Computed values

Compound, Symmetry, System, Method, Remark, Result
Ag6In8BiSb, Cm, -, PBEsol, -, formation enthalpy 0.02 eV atom⁻¹
Ga5AlP6(010) slab, Cm, 11.5 Å thick, PBEsol, -, specific surface energy 0.87 J/m2
Ta2Nb4C3, P-3m1, -, SevenNet-l3i5 (machine-learned potential), -, bulk elastic modulus 214 GPa
trigonal elemental selenium, P3221, "neutral copper interstitial defect (Cu_i), periodic cell with 27 atoms", PBEsol+D3, -, theoretical E_gap (HOMO-LUMO) 0.000 eV
La2HfTiO7, Imma, -, PBE, doubtful, orientationally averaged effective hole mass (harmonic average) 0.670 m_e
Pb2AlNbO6, P4/mmm, "neutral lead-on-aluminum antisite defect (PbAl), periodic cell with 40 atoms", r2SCAN, -, theoretical largest spacing between adjacent energy levels near the Fermi level 1.568 eV; theoretical E_gap (HOMO-LUMO) 0.000 eV
ordered Mg0.5Zn0.5Te, P3m1, "nitrogen dopant on a tellurium site (NTe) (next to 3 Mg and 1 Zn), 1/18 substitution", PBEsol, -, "cell parameter a 4.336 Å; cell parameter along the c axis 7.153 Å; ⟨dNN⟩ (dopant site, 4-fold coordination) 1.993 Å; relative change in volume per atom -4.993 %"
SrAg2Si2, I4/mmm, "neutral vacant silicon site (VSi), periodic cell with 25 atoms", r²SCAN+SOC, -, average DOS within approximately ±0.4 eV of the Fermi level 0.332 states/eV per atom
yttrium monochloride (YCl), -, "sulfur dopant on a chlorine site (SCl) in a sheet, 5.56% S-doped", PBE, doubtful, work function Φ 4.56 eV
zirconium(IV) oxide (ZrO2), C2/m, "(100) slab, 6.3 Å thick", r2SCAN, -, ionization potential 7.85 eV
Bi3SbTe6, Pm, -, PET-OMat-S+D3(BJ) (machine-learned potential), doubtful, formation energy referenced to the R-3m phases of Bi2Te3 and Sb2Te3 0.605 meV/atom
Li2TaNbO6, R3, "neutral Nb vacancy, 40-atom cell, from the pure elements", PET-OMat-S (machine-learned potential), -, formation enthalpy 16.44 eV